Simulation summary

At the PBEsol level, Ca5Ir3S12 (space group P-62m) (+1.6% uniaxial strain along [1-100]) shows a density of electronic states g(E) within roughly 0.4 eV on either side of the Fermi level of 0.606 states/eV per atom, a strain energy of 0.571 meV atom⁻¹ and a tension-positive uniaxial stress of 0.478 GPa. At the optB88-vdW level, orthorhombic W4TaZrNb2Si4 (space group Amm2, #38) shows a density of electronic states g(E) within roughly 0.4 eV on either side of the Fermi level of 0.729 states/eV per atom. According to TM, trigonal Pt4TaS7Se3 (space group P3m1, #156) (sheared by +6.75% between the [1-100] and [0001] axes) has a density of electronic states g(E) within roughly 0.4 eV on either side of the Fermi level of 0.199 states/eV per atom. According to GAM, monoclinic Co7RuTa4 (space group P2/m, #10) (biaxial ε_∥ = +1.2%, (001) plane) has a density of electronic states g(E) within roughly 0.4 eV on either side of the Fermi level of 1.399 states/eV per atom, a spin polarisation in the vicinity of the Fermi level of -22.91 % and a largest local spin magnetic moment μ_spin of 1.353 Bohr magnetons.